Calculated properties

Cu2InGaO4 (P-3m1) by r2SCANh → calculated smallest direct gap 2.301 eV
NaCaI3 (Pnma) by PBE0@PBE → calculated smallest direct gap 5.418 eV